Simulation summary

MgV2O3 (P-3m1) by r2SCAN+rVV10 -> maximum local magnetic moment 2.07 μB, magnetisation μ0M 0.00 T, energy of the lowest non-ferromagnetic order relative to the ferromagnetic state -386 meV per magnetic atom